DFT results

| Formula | Case | Functional | Remark | Result |
|---|---|---|---|---|
| the aqueous cleavage of the Si-Si bond of SiH2(SiH3)-SiH3 (a cluster model of silicon) by HF2⁻ | 4 further explicit waters, etchant at 1 mol/L, associative path | ωB97M-V/SMD//B3LYP-D4 | this method missed its lab check | Gibbs energy of the reactant complex relative to the separated reactants (25 °C) 30.0 kJ/mol; Gibbs energy of the first transition state relative to the separated reactants (Si-F forms and 2 H transfers, 25 °C) 64.3 kJ/mol; Gibbs energy of the intermediate relative to the separated reactants (adduct, 25 °C) 59.2 kJ/mol; Gibbs energy of the second transition state relative to the separated reactants (Si-Si breaks and 2 H transfers, 25 °C) 104.7 kJ/mol; Gibbs energy of the product complex relative to the separated reactants (25 °C) -64.3 kJ/mol |
| aqueous scission of the silicon–oxygen bond in Si(OSiH3)(OH)F-OSiH3 (a molecular model for SiO2) by H3PO4 in the presence of H3O⁺ | associative mechanism, 3 additional explicit waters, preformed etchant complex at 1 mol/L | LC-ωPBE-D3(BJ)/SMD//B3LYP-D4 | this method missed its lab check | Gibbs energy of the reactant complex relative to the separated reactants (25 °C) 35.2 kJ/mol; Gibbs energy of the first transition state relative to the separated reactants (Si-O forms, 25 °C) 51.2 kJ/mol; Gibbs energy of the first intermediate relative to the separated reactants (adduct, 25 °C) 42.0 kJ/mol; Gibbs energy of the second transition state relative to the separated reactants (H transfer, 25 °C) 68.6 kJ/mol; Gibbs energy of the second intermediate relative to the separated reactants (adduct, 25 °C) 63.4 kJ/mol; Gibbs energy of the product complex relative to the separated reactants (25 °C) 33.3 kJ/mol |
| reaction of the OH⁻ anion with Sn(OH)F2–OSn(OH)3 (model compound for SnO2) that cleaves the Sn–O linkage in water | microsolvated by 3 additional H2O, c(etchant) = 1 mol/L, bond hydrolysis | ωB97M-V/SMD//B3LYP-D4 | this method missed its lab check; includes the metal's uptake of water; the metal may hold too few waters; forms with a further bridge, which can be much lower, were left out | Gibbs energy of the reactant complex relative to the separated reactants (25 °C) -216.4 kJ/mol; Gibbs energy of the transition state relative to the separated reactants (Sn-O breaks, 25 °C) -162.8 kJ/mol; Gibbs energy of the product complex relative to the separated reactants (25 °C) -172.5 kJ/mol |
| the aqueous cleavage of the B-O bond of B(OH)2-OSi(OH)3 (a cluster model of borosilicate glass) by OH⁻ | 1 further explicit water, etchant at 1 mol/L, associative path | ωB97M-V/SMD//B3LYP-D4 | this method missed its lab check; with so few waters the separated reactants lie too high, so the etchant seems too reactive | Gibbs energy of the reactant complex relative to the separated reactants (25 °C) -42.9 kJ/mol; Gibbs energy of the first transition state relative to the separated reactants (B-O forms and 2 H transfers, 25 °C) -6.5 kJ/mol; Gibbs energy of the intermediate relative to the separated reactants (adduct, 25 °C) -52.8 kJ/mol; Gibbs energy of the second transition state relative to the separated reactants (B-O breaks, 25 °C) -5.1 kJ/mol; Gibbs energy of the product complex relative to the separated reactants (25 °C) -48.8 kJ/mol |
| splitting of the silicon–oxygen bond in Si(OH)3-OH by an F⁻ ion in water | extra explicit waters: 6, etchant: 1 M, mechanism: associative | PBE0-D3(BJ)/SMD//B3LYP-D4 | this method missed its lab check | Gibbs energy of the reactant complex relative to the separated reactants (25 °C) -1.7 kJ/mol; Gibbs energy of the first transition state relative to the separated reactants (Si-F forms, 25 °C) 38.8 kJ/mol; Gibbs energy of the intermediate relative to the separated reactants (adduct, 25 °C) 24.6 kJ/mol; Gibbs energy of the second transition state relative to the separated reactants (Si-O breaks and 2 H transfers, 25 °C) 65.3 kJ/mol; Gibbs energy of the product complex relative to the separated reactants (25 °C) 5.4 kJ/mol |
| breaking of the germanium-oxygen (Ge-O) bond of the GeO2 model cluster Ge(OH)3-OGe(OH)3 by ethanedioic acid in water | extra explicit waters: 3, etchant: 1 M, mechanism: associative | PBE0-D3(BJ)/SMD//B3LYP-D4 | this method missed its lab check | Gibbs energy of the reactant complex relative to the separated reactants (25 °C) 13.1 kJ/mol; Gibbs energy of the first transition state relative to the separated reactants (Ge-O forms, 25 °C) 49.3 kJ/mol; Gibbs energy of the first intermediate relative to the separated reactants (adduct, 25 °C) 32.3 kJ/mol; Gibbs energy of the second intermediate relative to the separated reactants (adduct, 25 °C) 20.7 kJ/mol; Gibbs energy of the third transition state relative to the separated reactants (Ge-O forms and H transfer, 25 °C) 43.8 kJ/mol; Gibbs energy of the third intermediate relative to the separated reactants (adduct, 25 °C) 4.8 kJ/mol |
| Si-O scission by HF(aq) + H3O⁺(aq) in SiF3-OSn(OH)3 (Sn silicate cluster) | associative mechanism, 3 additional explicit waters, preformed etchant complex at 1 mol/L | r2SCAN-D4/SMD//B3LYP-D4 | this method missed its lab check; includes the metal's uptake of water; the metal may hold too few waters; forms with a further bridge, which can be much lower, were left out | Gibbs energy of the reactant complex relative to the separated reactants (25 °C) -64.5 kJ/mol; Gibbs energy of the first transition state relative to the separated reactants (Si-F forms and H transfer, 25 °C) -43.6 kJ/mol; Gibbs energy of the first intermediate relative to the separated reactants (adduct, 25 °C) -65.6 kJ/mol; Gibbs energy of the second transition state relative to the separated reactants (H transfer, 25 °C) -50.5 kJ/mol; Gibbs energy of the second intermediate relative to the separated reactants (adduct, 25 °C) -57.6 kJ/mol; Gibbs energy of the third transition state relative to the separated reactants (Si-O forms, 25 °C) -45.5 kJ/mol |
| reaction of the OH⁻ anion with Ti(OH)3–OTi(OH)3 (model compound for TiO2) that cleaves the Ti–O linkage in water | microsolvated by 2 additional H2O, c(etchant) = 1 mol/L, bond hydrolysis | LC-ωPBE-D3(BJ)/SMD//B3LYP-D4 | this method missed its lab check; includes the metal's uptake of water; the metal may hold too few waters; forms with a further bridge, which can be much lower, were left out | Gibbs energy of the reactant complex relative to the separated reactants (25 °C) -49.7 kJ/mol; Gibbs energy of the transition state relative to the separated reactants (Ti-O breaks, 25 °C) -13.6 kJ/mol; Gibbs energy of the product complex relative to the separated reactants (25 °C) -28.4 kJ/mol |
| H2SO5-induced Ge–Ge bond oxidation in a GeH(GeH3)(OH)-GeH3 cluster modeling elemental Ge under aqueous conditions | stepwise oxidation mechanism, with 3 additional explicit waters, etchant as a preformed complex at 1 M | r2SCAN-D4/SMD//B3LYP-D4 | this method missed its lab check | Gibbs energy of the reactant complex relative to the separated reactants (25 °C) 8.1 kJ/mol; Gibbs energy of the first intermediate relative to the separated reactants (adduct, 25 °C) 18.2 kJ/mol; Gibbs energy of the second intermediate relative to the separated reactants (adduct, 25 °C) 17.6 kJ/mol; Gibbs energy of the third transition state relative to the separated reactants (2 Ge-O bonds form, Ge-Ge breaks and O-O breaks, 25 °C) 58.0 kJ/mol; Gibbs energy of the product complex relative to the separated reactants (25 °C) -366.8 kJ/mol |
| aqueous scission of the germanium–oxygen bond in GeCl(OH)2-OGeH3 (a molecular model for GeO2) by HF in the presence of H3O⁺ | associative mechanism, 3 additional explicit waters, preformed etchant complex at 1 mol/L | ωB97M-V/C-PCM//B3LYP-D4 | this method missed its lab check | Gibbs energy of the reactant complex relative to the separated reactants (25 °C) 29.3 kJ/mol |
| aqueous Sn(OH)2F-OSn(OH)3 + H3PO4 reaction (Sn–O cleavage, SnO2 cluster model) | 1 M etchant, 3 more waters treated explicitly, bond from the metal to the incoming group forms first | ωB97M-V/C-PCM//B3LYP-D4 | this method missed its lab check; includes the metal's uptake of water; the metal may hold too few waters; forms with a further bridge, which can be much lower, were left out | Gibbs energy of the reactant complex relative to the separated reactants (25 °C) -95.6 kJ/mol; Gibbs energy of the first transition state relative to the separated reactants (Sn-O forms and H transfer, 25 °C) -107.0 kJ/mol; Gibbs energy of the intermediate relative to the separated reactants (with the bond whole and a new group other than water on the metal, 25 °C) -146.5 kJ/mol; Gibbs energy of the product complex relative to the separated reactants (25 °C) -112.3 kJ/mol |
| oxidative reaction of H2O2 with the Si–H bond of the silicon model cluster Si(SiH3)3–H in aqueous medium | 3 additional explicit water molecules, 1 M etchant, single-step oxidation | LC-ωPBE-D3(BJ)/SMD//B3LYP-D4 | this method missed its lab check | Gibbs energy of the reactant complex relative to the separated reactants (25 °C) 30.7 kJ/mol; Gibbs energy of the transition state relative to the separated reactants (Si-O forms, H-O forms, Si-H breaks and O-O breaks, 25 °C) 167.4 kJ/mol; Gibbs energy of the product complex relative to the separated reactants (25 °C) -379.5 kJ/mol |
| aqueous cleavage of the Si-Si bond of SiF-Si at a corner of a ten-atom cage cut from silicon and capped with H, as on a (111) face (a cluster model of silicon) by water (helped by NH3) | extra explicit waters: 3, etchant: 1 M, mechanism: associative | PBE0-D3(BJ)/SMD//B3LYP-D4 | this method missed its lab check | Gibbs energy of the reactant complex relative to the separated reactants (25 °C) 27.9 kJ/mol; Gibbs energy of the first transition state relative to the separated reactants (Si-O forms and H transfer, 25 °C) 46.1 kJ/mol; Gibbs energy of the first intermediate relative to the separated reactants (adduct, 25 °C) 21.3 kJ/mol; Gibbs energy of the second intermediate relative to the separated reactants (with the bond broken and a new group on the center, 25 °C) 29.7 kJ/mol; Gibbs energy of the third transition state relative to the separated reactants (H transfer, 25 °C) 47.7 kJ/mol; Gibbs energy of the product complex relative to the separated reactants (25 °C) -46.6 kJ/mol |
| Al–As oxidation by H2O2(aq) in AlAs modeled as the AlCl2(H2O)-AsH2 cluster | 1 M etchant, +3 explicit H2O, multi-step oxidation | LC-ωPBE-D3(BJ)/SMD//B3LYP-D4 | this method missed its lab check; includes the metal's uptake of water; the metal may hold too few waters | Gibbs energy of the reactant complex relative to the separated reactants (25 °C) -0.5 kJ/mol; Gibbs energy of the first transition state relative to the separated reactants (H transfer, 25 °C) 29.6 kJ/mol; Gibbs energy of the first intermediate relative to the separated reactants (with the bond whole and no new group other than water on the metal, 25 °C) -53.6 kJ/mol; Gibbs energy of the second transition state relative to the separated reactants (Al-O forms, 25 °C) -18.4 kJ/mol; Gibbs energy of the second intermediate relative to the separated reactants (with the bond whole and a new group other than water on the metal, 25 °C) -41.5 kJ/mol; Gibbs energy of the third transition state relative to the separated reactants (2 H transfers, 25 °C) -15.3 kJ/mol |
| aqueous-phase Si–Br bond breaking induced by the HF2⁻ ion in Si(SiH3)3–Br (model cluster for halogen-etched silicon) | extra explicit waters: 4, etchant: 1 M, mechanism: associative | ωB97M-V/SMD//B3LYP-D4 | this method missed its lab check | Gibbs energy of the reactant complex relative to the separated reactants (25 °C) 16.3 kJ/mol; Gibbs energy of the intermediate relative to the separated reactants (adduct, 25 °C) -19.3 kJ/mol; Gibbs energy of the product complex relative to the separated reactants (25 °C) -36.9 kJ/mol |
| the aqueous cleavage of the Ta-N bond of TaO(OH)2-NHTaO(OH)2 (a cluster model of the oxidised surface of a nitride of Ta) by acid hydrolysis with H3O⁺ | 3 further explicit waters, etchant at 1 mol/L, hydrolysis | r2SCAN-D4/SMD//B3LYP-D4 | this method missed its lab check; includes the metal's uptake of water; the metal may hold too few waters; forms with a further bridge, which can be much lower, were left out | Gibbs energy of the reactant complex relative to the separated reactants (25 °C) -123.7 kJ/mol; Gibbs energy of the transition state relative to the separated reactants (Ta-N breaks, 25 °C) -81.3 kJ/mol; Gibbs energy of the product complex relative to the separated reactants (25 °C) -175.2 kJ/mol |